Computed values

crystal & space group & case & functional & remark & result & experiment \\
\hline
Mg$_2$Pb$_3$ & R$\bar{3}$m, no. 166 & strained +3.6% in shear between [0001] and [11$\bar{2}$0] & EAM (force field) & - & total energy per atom referenced to zero strain 1.287 meV/atom; shear component of the stress tensor 0.420 GPa & - \\
Sr2CoZnO2Se2 & P3m1 & -1.5% uniaxial strain along [11-20], other dimensions held & DFT-PBEsol & not the ground state & theoretical bandgap 0.0 eV & - \\
Ga$_2$Al$_2$AsBi$_3$ & P3m1, no. 156 & - & PET-OMat-S (machine-learned potential) & without LO-TO splitting & ω$_{max}$(Γ) 286 cm-1 & - \\
Hf$_2$WN$_3$ & Immm, no. 71 & same cell size and shape as Hf$_2$CrN$_3$ & SCAN & - & DOS near E$_F$ (about ±0.2 eV) 0.302 states/eV per atom & - \\
Ir$_2$CoCuAl$_4$ & C222, no. 21 & - & DFT-r2SCAN & - & calculated density 9.617 g/cm3; mean distance to the closest neighbouring atom 2.541 angstrom; lattice parameter along the a axis 5.098 angstrom; unit-cell parameter b 8.069 angstrom; lattice parameter c 5.161 angstrom; ⟨d$_{NN}$⟩ (Co site, 8-fold coordination) 2.555 angstrom & - \\
HgAl$_2$Se$_4$ & P$\bar{4}$2m, no. 111 & - & revTPSS & - & ΔH$_f$ -0.7 eV/atom & - \\
NaICl6 & R-3 & - & DFT-r2SCAN & - & CBM effective mass 2.77 mₑ & - \\
AuAlS$_2$ & R$\bar{3}$m, no. 166 & - & PET-MAD-S 1.6 (machine-learned potential) & - & volume per atom 19 Å^3/atom & - \\
Hf$_2$RuZn & Fm$\bar{3}$m, no. 225 & - & DFT-PBEsol & - & DOS near E$_F$ (about ±0.2 eV) 0.542 states/eV per atom; avg. Fermi velocity v$_F$ 4.255 10⁵ m/s; shear modulus (VRH average) 49.01 GPa; isotropic Young's modulus in the Voigt–Reuss–Hill (VRH) scheme 133.8 GPa; elastic stiffness coefficient c$_{11}$ 216.8 GPa; elastic stiffness coefficient c$_{12}$ 138.2 GPa & - \\
CdZnSSe & P3m1, no. 156 & ε$_{biax}$ = -1.6% in the (0001) plane & Stillinger-Weber (force field) & - & volume per atom 23 Å^3/atom & - \\
HfTa$_2$Al$_4$ & I4/mmm, no. 139 & - & DFT-HSE06 & without LO-TO splitting & ω$_{max}$(Γ) 442 cm-1 & - \\
ScInSSe & R3m, no. 160 & - & optB88-vdW & doubtful: the gap is so narrow that the bands may be inverted & directionally averaged hole effective mass (harmonic mean) 0.289 mₑ & - \\
SnCd$_2$Zn$_3$Te$_6$ & P3m1, no. 156 & - & PET-OMat-S (machine-learned potential) & - & ΔH$_f$ -0.4 eV/atom & - \\
ordered Ba$_{0.25}$Ca$_{0.75}$Se & P4/mmm, no. 123 & pressure: 2 GPa & PET-MAD-S 1.6 (machine-learned potential) & - & volume per atom 28 Å^3/atom & - \\
Ge$_4$S$_2$Se$_5$Te & P3m1, no. 156 & - & r2SCAN+rVV10 & without LO-TO splitting & ω$_{max}$(Γ) 359 cm-1 & - \\
Ta$_2$ZrWC$_3$ & R3m, no. 160 & - & PET-OMat-S (machine-learned potential) & without LO-TO splitting & ω$_{max}$(Γ) 664 cm-1 & - \\
MgGaTlSe$_2$Te$_2$ & C2, no. 5 & - & DFT-r2SCAN & - & lowest zone-centre optic mode frequency (negative when imaginary) 50.75 cm-1 & - \\
WIr2Ni & P4/mmm & - & PET-OMat-S (machine-learned potential) & - & volume per atom 14 Å^3/atom & - \\
VTe2 & P-6m2 & +2% biaxial strain in the (0001) plane & DFT-r2SCAN & - & maximum spin magnetic moment on a single atom 1.254 μB & - \\
2H-WS2 & P63/mmc & +2.25% shear strain between [11-20] and [0001] & GFN1-xTB (tight binding) & doubtful: it relaxed to a cell whose proportions differ from the given one's by over 8% & lowest zone-centre optic mode frequency (negative when imaginary) 21.98 cm-1 & - \\
GaPOTeSe$_2$ & P1, no. 1 & - & DFT-HSE06 & - & bulk elastic modulus 20 GPa & - \\
CaGaAlS$_4$ & P4/nbm, no. 125 & - & vdW-DF3-opt1 & - & directionally averaged hole effective mass (harmonic mean) 0.764 mₑ & - \\
Ba$_2$LuPO$_6$ & Fm$\bar{3}$m, no. 225 & ε$_{biax}$ = +1.6% in the (001) plane & DFT-PBEsol & - & lowest zone-centre optic mode frequency (negative when imaginary) 129.0 cm-1; direction-averaged optical dielectric constant 4.538; polarization-averaged long-wavelength refractive index 2.130; optical birefringence (extraordinary minus ordinary) -0.003 & - \\
CsC2O2 & C2/m & +2.4% uniaxial strain along [010], other dimensions held & DFT-PBEsol & without LO-TO splitting & ω$_{max}$(Γ) 1769 cm-1 & - \\
Cu$_6$TaVSe$_8$ & P$\bar{4}$m2, no. 115 & - & DFT-r2SCAN & - & lowest zone-centre optic mode frequency (negative when imaginary) 39.98 cm-1; average κ$_L$ at room temperature 5.314 W/(m K); κ$_L$ (⊥ c, 300 K) 5.388 W/(m K); c-axis component of the lattice thermal conductivity tensor at room temperature 5.164 W/(m K); average κ$_L$ at room temperature (isotopically pure) 5.360 W/(m K) & - \\
CuInSiS$_4$ & I$\bar{4}$, no. 82 & - & DFT-HSE06 & - & theoretical bandgap 2.8 eV & - \\
MnFe$_2$Ru & I4/mmm, no. 139 & - & OFR2 & - & ΔH$_f$ 0.2 eV/atom & - \\
half-Heusler NbIrGe & - & - & N12-SX & - & theoretical bandgap 1.4 eV & - \\
Sr3InO & Pm-3m & -1% biaxial strain in the (001) plane & DFT-PBEsol & - & DOS near E$_F$ (about ±0.2 eV) 0.965 states/eV per atom; orientationally averaged unscreened plasma frequency 2.810 eV; in-plane Drude plasma frequency 2.876 eV; Drude ħω_p (c-axis component) 2.674 eV; bulk resistivity × MFP, directional mean 22.28 10⁻¹⁶ Ω m²; in-plane ρλ product 21.08 10⁻¹⁶ Ω m² & - \\
anatase titania & I4$_1$/amd, no. 141 & uniaxially strained by -0.8% along [001] & DFT-r2SCAN & - & theoretical smallest direct gap 2.852 eV & unstrained TiO2 (anatase, I41/amd): smallest direct gap = 3.5 eV \\
potassium hexafluoroiridate(V) (KIrF$_6$) & R$\bar{3}$m, no. 166 & - & PBEsol+SOC & - & theoretical bandgap 0.4 eV & - \\
YHfB$_4$ & P6/mmm, no. 191 & SL with (m, n) = (2, 2) & DFT-PBEsol & - & theoretical bandgap 0.0 eV & - \\